Computed values

[r²SCAN molecular dynamics] bare Pt(111), one impact of a neutral 4 eV Xe atom, incident at 45° from the normal, on a line that passes 1.63 Å from Pt at the top and 1.95 Å from Pt at the top, slab at 0 K, depths below the host's highest atom, negative above it (remark: one trajectory, not a mean): E_kin of the slab at 1.3 fs = 0.00 eV, E_kin of the slab at 27.2 fs = 0.00 eV, E_kin of the slab at 53.7 fs = 0.00 eV, E_kin of the slab at 80.1 fs = 0.00 eV, E_kin of the slab at 107 fs = 0.01 eV, E_kin of the slab at 135.9 fs = 0.07 eV